Simulation summary

| formula | case | theory | remark | result |
|---|---|---|---|---|
| non-polar orthorhombic (Pbcn) HfO2 with Al on 3.12% of the cation sites and P on 3.12% of the cation sites | stress-free, one quasi-random Hf30AlPO64 cell | r2SCAN+rVV10 | not checked against measurements | calculated band gap (counting any defect levels) 4.83 eV |
| Gd,F-codoped polar orthorhombic HfO$_2$ (Pca2₁) with Gd on 12.5% of cation sites and F on 6.25% of anion sites | zero external stress, single Hf$_{28}$Gd$_4$O$_{60}$F$_4$ SQS cell, lowest-lying free (unconstrained) switching path found, 32-f.u. cell | HSE06 on r2SCAN+rVV10 geometries | 4f levels left out | calculated band gap (at the transition state) 5.98 eV |
| P42/nmc HfO$_2$ containing 3.12 cation% Sr, compensating O vacancies on 1.56% and further uncompensated O vacancies on 1.56% of the O sites | zero external stress, random alloy modelled by one Hf$_{31}$SrO$_{62}$ SQS | HSE06 on r2SCAN+rVV10 geometries | not checked against measurements; the tetragonal cell is distorted, and is tetragonal only on average | calculated band gap (counting any defect levels) 2.62 eV |
| AlN:Si with compensating cation vacancies, layered hexagonal with the layers fixed flat, cation-site fractions 6.25% Si and 2.08% vacant | +1% biaxial strain relative to the wurtzite phase's (0001) plane, one Al$_{44}$Si$_3$N$_{48}$ SQS cell | r2SCAN+rVV10 | the same calculation in HSE06 missed its lab check | calculated band gap (counting any defect levels) 3.89 eV |
| antipolar o-HfO$_2$ (Pbca) with 6.25% of cation sites occupied by Y and 6.25% by V | zero external stress, random alloy modelled by one Hf$_{28}$Y$_2$V$_2$O$_{64}$ SQS | HSE06 on r2SCAN+rVV10 geometries | not checked against measurements | calculated band gap (counting any defect levels) 3.10 eV |
| perovskite SrZrO$_3$ supercell of 8 formula units with 1 Zr replaced by Al and 1 H added interstitially | most favorable arrangement found, P1 symmetry, no external stress | DD-PBE0 on r2SCAN+rVV10 geometries | not checked against measurements | calculated band gap 5.71 eV |
| wurtzite AlN with Mg on 16.7% of the cation sites and Hf on 16.7% of the cation sites | (0001) film at +2% biaxial strain, one quasi-random Al32Mg8Hf8N48 cell, uniform polarization reversal through the layered hexagonal structure | HSE06 on r2SCAN+rVV10 geometries | - | calculated band gap (at the transition state) 1.98 eV |
| polar orthorhombic (Pca21) Hf$_{0.5}$Zr$_{0.5}$O$_2$ with Y on 6.25% of the cation sites and Ta on 6.25% of the cation sites | in-plane lattice fixed to the polar phase's (001) plane at 0% biaxial strain, most stable orientation of this phase, one Hf$_{14}$Zr$_{14}$Y$_2$Ta$_2$O$_{64}$ special quasirandom structure | HSE06 on r2SCAN+rVV10 geometries | not checked against measurements | calculated band gap (counting any defect levels) 5.33 eV |